First-principles data

[PBE+D3(BJ)] Janus SnSSe: directionally averaged hole effective mass (harmonic mean) = 0.691 m_e, GH = 21.67 GPa, E_Hill = 54.03 GPa, elastic modulus C11 = 114.5 GPa, elastic modulus C12 = 30.95 GPa